{"compound": "the aqueous cleavage of the Si-Ge bond of SiH(GeH3)(SiH3)-GeH3 (a cluster model of SiGe) by HF", "system": "3 further explicit waters, etchant at 1 mol/L, associative path", "method": "r2SCAN-D4/SMD//B3LYP-D4", "remark": "this method missed its lab check; ωB97M-V's barriers for Ge and SiGe are far above those from measured etch rates", "Δ‡G at 25 °C (greatest increase from the reactants or any preceding local minimum) [kJ/mol]": 107.7, "base-10 logarithm of the per-bond Eyring rate in s⁻¹ at 25 °C and an etchant concentration of 1 mol L⁻¹": -6.1}